Simulation summary

crystal	case	method	remark	result
β-Si3N4(0001) with 6.0 NH2 and 6.0 NH per nm²	reaction N-SiH2(SiH3)* + NH3 → N-SiH2(NH2)* + SiH4 (co-reactant's ligand exchange; following N-H* + Si3H8 → N-SiH2(SiH3)* + SiH4; the grafted Si is bonded to one NH of the surface), 1.50 nm² cell	HSE06-D3(BJ)//r2SCAN+rVV10 with a CCSD(T) cluster correction	r2SCAN+rVV10 missed its lab check on barriers	activation barrier (from the adsorbed state) 1.31 eV; transition-state energy (relative to the separated reactants) 0.98 eV; reverse barrier (from the adsorbed products) 1.80 eV; overall barrier (largest rise from any state to a later one, desorption included) 1.31 eV
α-cristobalite SiO2(101) at a hydroxyl coverage of 4.9 nm⁻² (one OH per silanol Si)	reaction O-AlEt2* + H2 → O-AlHEt* + C2H6 (co-reactant's ligand exchange; following O-H* + AlEt3 → O-AlEt2* + C2H6; the grafted Al is bonded to one O and one OH of the surface), 1.63 nm² cell	RPBE//r2SCAN+rVV10	r2SCAN+rVV10 missed its lab check on barriers	activation barrier (from the adsorbed state) 1.40 eV; transition-state energy (relative to the separated reactants) 1.43 eV; reverse barrier (from the adsorbed products) 1.38 eV